According to r2SCAN, MgHfPdIn [F-43m] has a λ at the reflectance dip of 420 nm and a minimum reflectance of the dip of 33 %. According to HSE06, the yttrium neptunium chloride YNpCl6 [No. 5] has a calculated direct gap Eg^dir of 3.62 eV. According to r2SCAN, CoSn4 [Ccce] has a number of 3d electrons per cobalt atom in filled states of 8.1, an occupied Co 3d band centre relative to EF of -1.63 eV, a number of 5s electrons per tin atom in filled states of 1.5, an occupied Sn 5s band centre relative to EF of -7.17 eV, a number of 5p electrons per tin atom in filled states of 2.5 and an occupied Sn 5p band centre relative to EF of -3.51 eV. According to r²SCAN+rVV10, TcO2F3 [No. 2] has an elastic stiffness constant C44 of 10.1 GPa, an elastic stiffness constant C55 of 7.2 GPa, an elastic stiffness constant C66 of 5.0 GPa, an elastic stiffness constant C14 of -1.5 GPa, an elastic stiffness constant C15 of -0.4 GPa and an elastic stiffness constant C16 of -3.3 GPa.